aluminium nitride, Ge_Al-Sc_Al pair, charge 0, spin 1/2, about C1 symmetry, nucleus: Al with 4 N at 1.88 to 1.90 Å, 5.23 Å from the atom with the most spin; r2SCAN on HSE06 geometries (remark: this charge is never the stable one); ²⁷Al quadrupolar coupling constant: 1.78 MHz; ∫(ρ↑ − ρ↓) dV over the atom's Voronoi cell: 0.005 electrons
alpha-aluminium oxide, Ta_i center, charge +2, spin 1/2, about Ci symmetry, nucleus: Al with 6 O at 1.82 to 2.02 Å, 3.71 Å from the atom with the most spin, mean of 4 alike; DFT-HSE06 (remark: this charge is never the stable one); ²⁷Al quadrupolar coupling constant: -3.27 MHz; EFG asymmetry (Vxx − Vyy)/Vzz: 0.68; ∫(ρ↑ − ρ↓) dV over the atom's Voronoi cell: 0.002 electrons; s-orbital spin population in the atom's PAW sphere: 0.001 electrons; local p-channel spin population (PAW-sphere projection): 0.001 electrons